Computed values

KZnBe3F9 (space group P-6c2) by r2SCAN → rms displacement along one axis at 298 K (K) 0.158 Å, rms displacement along one axis at 298 K (Zn) 0.101 Å, rms displacement along one axis at 298 K (Be) 0.102 Å, rms displacement along one axis at 298 K (F) 0.135 Å
Ba(AsF6)F (space group P-1), electrons by r²SCAN + SOC → Seebeck coefficient at 600 K (doping 1e+18 per cm³) -584 μV/K, Seebeck coefficient at 600 K (doping 1e+19 per cm³) -387 μV/K, Seebeck coefficient at 600 K (doping 1e+20 per cm³) -198 μV/K, Seebeck coefficient at 600 K (doping 1e+21 per cm³) -57 μV/K
monoclinic NbO5Ta (space group Cc, #9) by r2SCAN → static permittivity 36.3
monoclinic BiCa2O6Sc (space group P21/c, #14) by r2SCAN (remark: without LO-TO splitting) → top optical phonon 678 cm⁻¹
tetragonal BeHg3Te4 (space group I-42m, #121) by r²SCAN+rVV10 (remark: without LO-TO splitting) → top optical phonon 423 cm⁻¹
hexagonal GaNiS7Sm3 (space group P63, #173) by r2SCAN → mean on site force constant (Sm) 123 N/m, mean on site force constant (Ni) 83 N/m, mean on site force constant (Ga) 198 N/m, mean on site force constant (S) 121 N/m
Ca2Te2O7 (space group Cm) by r2SCAN (remark: without LO-TO splitting) → top optical phonon 775 cm⁻¹
stannite CuZn2InS4 (space group I-42m) by r2SCAN → band edge's slope at 300 K (valence edge at a fixed lattice) 0.09 meV/K, band edge's zero point shift (valence edge at a fixed lattice) 35 meV, band edge's shift at 300 K (valence edge at a fixed lattice) 50 meV